{"compound": "ZrAgAl", "space_group": "Cmcm", "method": "PBEsol", "remark": "without LO-TO splitting", "highest zone-center phonon frequency [cm-1]": 409}
{"compound": "MoRu6Al5", "space_group": "Immm", "method": "PET-OMAD-S (machine-learned potential)", "remark": "without LO-TO splitting", "highest zone-center phonon frequency [cm-1]": 345}
{"compound": "orthorhombic Al2AsSb", "space_group": "Pmc21", "method": "LDA", "remark": "without LO-TO splitting", "highest zone-center phonon frequency [cm-1]": 354}
{"compound": "Tl2WCl4Br2", "space_group": "C2/m", "method": "PET-OMat-S (machine-learned potential)", "remark": "without LO-TO splitting", "highest zone-center phonon frequency [cm-1]": 318}
{"compound": "Na2PtS2", "space_group": "Immm", "method": "PET-OMat-S+D3(BJ) (machine-learned potential)", "remark": "without LO-TO splitting", "highest zone-center phonon frequency [cm-1]": 354}
{"compound": "monoclinic InWO4", "space_group": "P21/c", "method": "PBEsol", "remark": "without LO-TO splitting", "highest zone-center phonon frequency [cm-1]": 763}
{"compound": "monoclinic Cu2Au4Ba3", "space_group": "C2/m", "method": "MACE-MPA-0 (machine-learned potential)", "remark": "without LO-TO splitting", "highest zone-center phonon frequency [cm-1]": 137}
{"compound": "monoclinic ReMoTaSe6", "space_group": "Cm", "method": "PET-OMAD-S+D3(BJ) (machine-learned potential)", "remark": "without LO-TO splitting", "highest zone-center phonon frequency [cm-1]": 331}
{"compound": "monoclinic Cd5SSe2Te2", "space_group": "Cm", "method": "PBEsol", "remark": "without LO-TO splitting", "highest zone-center phonon frequency [cm-1]": 262}
{"compound": "tetragonal Sc2Ge", "space_group": "P4/nmm", "method": "MACE-MPA-0 (machine-learned potential)", "remark": "without LO-TO splitting", "highest zone-center phonon frequency [cm-1]": 246}
{"compound": "MnTiF6", "space_group": "Fm-3m", "method": "MACE-MPA-0 (machine-learned potential)", "remark": "without LO-TO splitting", "highest zone-center phonon frequency [cm-1]": 629}
{"compound": "tetragonal Ni4TiP2", "space_group": "P42/mnm", "method": "PET-OMat-S (machine-learned potential)", "remark": "without LO-TO splitting", "highest zone-center phonon frequency [cm-1]": 422}
{"compound": "tetragonal CrFeYSi2", "space_group": "I-4m2", "method": "PBEsol", "remark": "without LO-TO splitting", "highest zone-center phonon frequency [cm-1]": 425}
{"compound": "MgLaIr2Ge2", "space_group": "P-3m1", "method": "r2SCAN", "remark": "without LO-TO splitting", "highest zone-center phonon frequency [cm-1]": 278}
{"compound": "trigonal K5RbP2", "space_group": "P3m1", "method": "PET-OMAD-S (machine-learned potential)", "remark": "without LO-TO splitting", "highest zone-center phonon frequency [cm-1]": 164}
{"compound": "orthorhombic InZr4Sc", "space_group": "Cmmm", "method": "PET-OMat-S (machine-learned potential)", "remark": "without LO-TO splitting", "highest zone-center phonon frequency [cm-1]": 194}
{"compound": "ZnAl3", "space_group": "C2/m", "method": "r2SCAN", "remark": "without LO-TO splitting", "highest zone-center phonon frequency [cm-1]": 311}
{"compound": "monoclinic AuScBaTe3", "space_group": "P21/m", "method": "PBEsol", "remark": "without LO-TO splitting", "highest zone-center phonon frequency [cm-1]": 231}
{"compound": "orthorhombic Ga8Cu3Pd2", "space_group": "Cmmm", "method": "PBEsol", "remark": "without LO-TO splitting", "highest zone-center phonon frequency [cm-1]": 236}
{"compound": "tetragonal IrCr5", "space_group": "P4/mmm", "method": "SevenNet-l3i5 (machine-learned potential)", "remark": "without LO-TO splitting", "highest zone-center phonon frequency [cm-1]": 248}
{"compound": "tetragonal Nb6Ta", "space_group": "I4/mmm", "method": "SevenNet-0 (machine-learned potential)", "remark": "without LO-TO splitting", "highest zone-center phonon frequency [cm-1]": 147}
{"compound": "tetragonal Sn2ZnPdSr", "space_group": "P4/nmm", "method": "PBEsol", "remark": "without LO-TO splitting", "highest zone-center phonon frequency [cm-1]": 195}
{"compound": "hexagonal InCuLa", "space_group": "P-62m", "method": "PBEsol", "remark": "without LO-TO splitting", "highest zone-center phonon frequency [cm-1]": 169}
{"compound": "tetragonal Al5CuRu4", "space_group": "P4/m", "method": "SevenNet-0 (machine-learned potential)", "remark": "without LO-TO splitting", "highest zone-center phonon frequency [cm-1]": 352}